DFT results

Q: What does RPBE give for Hf diffusion along the Σ5(210)[001] STGB in fcc Ir (remark: the same calculation in r2SCAN missed its lab check; may depend on the cell's width)?
A: The hafnium interstitial or interstitialcy migration barrier in the [1-20] direction is 2.85 eV.